DFT results

## PbCdTe₂ (R3̄m, no. 166)
PET-OMat-S (machine-learned potential) results
mean atomic volume: 32 Å³/atom

## GeSiO₄ (C222₁, no. 20), neutral interstitial O (Oᵢ), 24-atom supercell, referenced to the pure elements
r2SCAN results
remark: doubtful: it includes the strain energy of another functional's geometry
defect formation enthalpy ΔH_f: 1.9 eV

## CoMg₂Zn₂O₅ (Imm2, no. 44)
LAK results
remark: doubtful
mean density of states in a window of roughly ±0.4 eV centred on E_F: 0.201 states/eV per atom
degree of spin polarisation around E_F: -99.83 %

## WMoS₂Se₂ (Cm, no. 8), 2D form, 2 layers thick
PBE+D3(BJ) results
cleavage energy: 0.6 J/m2

## Al₂AsP (P4̄m2, no. 115), neutral Al on the As site (Al_As), supercell of 32 atoms
LDA results
remark: doubtful: the moment doesn't fit the electron count, so bands are partly filled on this k-mesh
theoretical ε(lowest unoccupied) − ε(highest occupied): 0.000 eV

## MgAg (R3̄m, no. 166)
PET-OMAD-S (machine-learned potential) results
remark: without LO-TO splitting
maximum zone-center phonon frequency (no LO-TO splitting): 233 cm-1

## TiGe₂O₆ (C2, no. 5)
PBEsol results
m_e*: 1.20 m_0

## ZrSnSe₂S₂ (P2/m, no. 10), 2D form, number of layers: 1
PBE+D3(BJ) results
mean density of states in a window of roughly ±0.2 eV centred on E_F: 0.182 states/eV per atom

## strontianite (SrCO3) (Pnma), (001) surface, 16.8 Å film
PBEsol+D3(BJ) results
ionisation energy: 4.1 eV

## (010) CaMgF₄ surface (Cmmm, no. 65), slab thickness = 7.1 Å
PBE results
specific surface energy: 0.4 J/m2

## (101̄0) 2H-SiC surface (P6₃mc, no. 186), 5.4 Å film with H-terminated surfaces
PBE+rVV10L results
ionisation energy: 5.1 eV

## Na₃SbO₃ (I4̄3m, no. 217), neutral vacant Na site (Va_Na), 28-atom supercell, referenced to the pure elements
MACE-MPA-0 (machine-learned potential) results
defect formation enthalpy ΔH_f: 2.3 eV

## InGaSSe (R3m), sheet, 1 layer
r²SCAN+D4 results
remark: doubtful
ionisation energy: 6.2 eV

## Cu₃Zr₂Zn (P3̄m1, no. 164)
SevenNet-0 (machine-learned potential) results
frequency of the highest optical mode at Γ in the computed cell: 200.0 cm-1
ΔH_mix relative to CuZr (Pm3̄m) and CuZn (Pm3̄m): -55.89 meV atom⁻¹

## (0001) covellite CuS surface (P6₃/mmc, no. 194), slab thickness = 13.7 Å
PBE results
specific surface energy: 0.6 J/m2

## WMo₂S₃Se₃ (Cm, no. 8), 2D form, number of layers: 1
PBE+D3(BJ) results
ΔE_f: -0.7 eV atom⁻¹

## (112̄0) Ti₃NbCN₃ surface (R3m, no. 160), slab thickness = 4.5 Å
PBEsol results
specific surface energy: 3.2 J/m2

## Ni₄FeRu₃ (R3̄m, no. 166), substitutional Co impurity at the Ni site (Co_Ni) (next to 6 Ni and 6 Ru), doped with 25% cobalt
PBE results
mean density of states in a window of roughly ±0.4 eV centred on E_F: 1.365 states/eV per atom
degree of spin polarisation around E_F: -15.53 %
total magnetization of the cell: 5.845 μB
largest single-site spin moment (m_max): 2.648 μB

## (010) InI surface (Cmcm, no. 63), slab thickness = 12.4 Å
r2SCAN results
ionisation energy: 4.9 eV

## LaTe₃ (Cmcm, no. 63), 2D form, 2 layers thick
PBE+D3(BJ) results
mean nearest-neighbour (NN) spacing: 3.169 angstrom
vertical height h between the lowest and highest atoms: 22.49 angstrom
avg. interlayer spacing: 13.04 angstrom

## La2GaAlO6 (I4/m), Zr substituting for La, 1 in 8
PBE results
theoretical largest gap near E_F: 3.010 eV
theoretical ε(lowest unoccupied) − ε(highest occupied): 0.000 eV

## (0001) AuAg₃ surface (P6₃/mmc, no. 194), slab thickness = 7.1 Å
PBEsol results
remark: doubtful
mean density of states in a window of roughly ±0.2 eV centred on E_F: 0.479 states/eV per atom

## (100) PtNiAl₂ surface (P2₁, no. 4), slab thickness = 9.5 Å
r2SCAN results
electron work function: 4.6 eV

## TlGaTeSe (Ima2, no. 46)
PBEsol results
frequency of the highest optical mode at Γ in the computed cell: 249.9 cm-1
ΔH_mix relative to TlGaTe₂ (I4/mcm) and TlGaSe₂ (I4/mcm): 12.01 meV atom⁻¹

## diamond-cubic Ge (Fd-3m), (111) surface, 9.9 Å film, hydrogen-capped
r2SCAN results
ionisation energy: 4.6 eV

## zinc-blende SnGe
PBEsol results
mean atomic volume: 29 Å³/atom

## BiSbTe₃ (P2/m, no. 10), 2D form, number of layers: 1
r²SCAN+rVV10 results
remark: doubtful: it includes the strain energy of another functional's geometry
ΔE_f: -0.1 eV atom⁻¹

## SnBi2SeS2 (Immm)
PBE results
ΔE_f: -0.2 eV atom⁻¹

## (100) V₂SeS surface (Pmmn, no. 59), slab thickness = 9.6 Å
PBEsol results
electron work function: 4.3 eV

## MoWO₆ (P4mm, no. 99), neutral vacant O site (Va_O) (next to 1 Mo), 32-atom supercell, referenced to the pure elements
PBE results
defect formation enthalpy ΔH_f: 2.9 eV

## wurtzite CdS (P63mc), neutral S interstitial, under -1.6% of biaxial strain in the (0001) plane, 36-atom cell, Cd-rich
PBE results
defect formation enthalpy ΔH_f: 3.0 eV

## Ga2NP (R3m), (11-20) surface, 5.3 Å film
LDA results
theoretical E_g^dir: 0.709 eV